{"formula": "YbVO4", "sg": "I41/amd", "case": "(110) surface, 4.9 Å film", "xc": "HISS", "maximum atom-resolved spin moment [μ_B]": 0.987}
{"formula": "PrSF", "sg": "No. 129", "xc": "LDA", "maximum atom-resolved spin moment [μ_B]": 1.971}
{"formula": "LiFeMoO4Cl", "sg": "No. 11", "xc": "r2SCAN+rVV10", "maximum atom-resolved spin moment [μ_B]": 3.473}
{"formula": "RaSrNiWO6", "sg": "F-43m", "xc": "BEEF-vdW", "remark": "not the ground state", "maximum atom-resolved spin moment [μ_B]": 1.609}
{"formula": "double perovskite Ca2ScOsO6", "xc": "PBEsol", "remark": "not the ground state", "maximum atom-resolved spin moment [μ_B]": 1.472}
{"formula": "H2MnOCl2", "sg": "Pnma", "case": "(100) surface, 8.9 Å film", "xc": "PBEsol+U", "maximum atom-resolved spin moment [μ_B]": 4.704}
{"formula": "Na3CoO2", "sg": "No. 136", "case": "(100) slab, 4.6 Å film", "xc": "PBEsol", "maximum atom-resolved spin moment [μ_B]": 1.622}
{"formula": "Ba4Bi2O", "sg": "No. 11", "case": "neutral Bi vacancy (8-fold site), 28-atom cell", "xc": "r2SCAN", "remark": "doubtful: the result may have an error that comes from the set-up or the analysis", "maximum atom-resolved spin moment [μ_B]": 0.023}
{"formula": "Li6CoO4", "sg": "No. 137", "xc": "LDA+U", "maximum atom-resolved spin moment [μ_B]": 2.536}
{"formula": "Ba6Ni5O15", "sg": "No. 155", "xc": "LAK", "maximum atom-resolved spin moment [μ_B]": 1.657}
{"formula": "Fe3Co3Pt", "sg": "No. 107", "xc": "r2SCAN", "remark": "doubtful: the cells may differ in a second way, such as a distortion that only some of them made, so their differences needn't come from the stated change", "maximum atom-resolved spin moment [μ_B]": 3.129}
{"formula": "Fr2CuF6", "sg": "No. 225", "case": "Ag at the Cu position, 1 in 4", "xc": "r2SCAN", "maximum atom-resolved spin moment [μ_B]": 0.668}
{"formula": "Co2P2O7", "sg": "C2/m", "xc": "r2SCAN+rVV10", "maximum atom-resolved spin moment [μ_B]": 2.716}
{"formula": "CuSiO3", "sg": "Pmma", "case": "Cr substituting for Si, 1 in 8", "xc": "r2SCAN+rVV10", "remark": "not the ground state; doubtful", "maximum atom-resolved spin moment [μ_B]": 1.667}
{"formula": "Nb2WReSe8", "sg": "Pmm2", "xc": "r2SCAN+D3(BJ)", "maximum atom-resolved spin moment [μ_B]": 0.471}
{"formula": "La2ScTiO6", "sg": "No. 14", "case": "(010) slab, 11.3 Å film", "xc": "r2SCAN", "maximum atom-resolved spin moment [μ_B]": 0.644}
{"formula": "Rb3NaRu2O8", "sg": "P-3m1", "xc": "r2SCAN+D3(BJ)-ATM", "maximum atom-resolved spin moment [μ_B]": 0.903}
{"formula": "AgCuF6", "sg": "No. 148", "case": "(11-20) slab, 7.9 Å film", "xc": "r2SCAN", "maximum atom-resolved spin moment [μ_B]": 0.036}
{"formula": "Sr2IrGaO6", "sg": "No. 12", "xc": "HSE12", "maximum atom-resolved spin moment [μ_B]": 1.077}
{"formula": "rutile VO2", "case": "(110) slab, 12.8 Å film", "xc": "HSE12s", "maximum atom-resolved spin moment [μ_B]": 0.901}
{"formula": "MnBiSe2I", "sg": "No. 12", "xc": "PBEsol", "remark": "not the ground state", "maximum atom-resolved spin moment [μ_B]": 4.349}
{"formula": "dittmarite-type KH2MnPO5", "case": "(100) slab, 11.3 Å film", "xc": "r2SCAN", "remark": "not the ground state", "maximum atom-resolved spin moment [μ_B]": 4.562}
{"formula": "CuZrF6", "sg": "C2/m", "case": "(001) surface, 8.3 Å film", "xc": "r2SCAN", "maximum atom-resolved spin moment [μ_B]": 0.820}
{"formula": "monoclinic MgWO4", "case": "Ir at the W position, 1 in 8", "xc": "r2SCAN", "remark": "doubtful: two programs disagree under PBEsol", "maximum atom-resolved spin moment [μ_B]": 1.191}
{"formula": "InMnF3", "sg": "No. 40", "case": "(100) slab, 6.1 Å film", "xc": "HSE06", "remark": "not the ground state", "maximum atom-resolved spin moment [μ_B]": 4.360}
{"formula": "CsSrF3", "sg": "Pm-3m", "case": "S substituting for F, 1 in 21", "xc": "r2SCAN", "remark": "doubtful: two programs disagree under PBEsol", "maximum atom-resolved spin moment [μ_B]": 0.786}
{"formula": "TlCrOsO6", "sg": "No. 149", "case": "(11-20) slab, 7.6 Å film", "xc": "EV93", "maximum atom-resolved spin moment [μ_B]": 1.470}
{"formula": "RbH4VO2F4", "sg": "C2/c", "xc": "r2SCAN", "maximum atom-resolved spin moment [μ_B]": 1.627}
{"formula": "RbGeSbBr6", "sg": "No. 149", "case": "neutral F interstitial, 27-atom cell", "xc": "r2SCAN", "maximum atom-resolved spin moment [μ_B]": 0.146}
{"formula": "Rb2CuCl2Br2", "sg": "No. 64", "case": "(001) slab, 3.6 Å film", "xc": "LDA", "maximum atom-resolved spin moment [μ_B]": 0.424}
{"formula": "U2N3", "sg": "P-3m1", "case": "(0001) surface, 11.3 Å film", "xc": "HSEsol", "maximum atom-resolved spin moment [μ_B]": 1.348}
{"formula": "Cs3SO4F", "sg": "No. 215", "case": "Se at the F position, 1 in 4", "xc": "LDA", "remark": "doubtful: differences from other cells or methods may come from unequal k-meshes, smearings or other settings", "maximum atom-resolved spin moment [μ_B]": 0.678}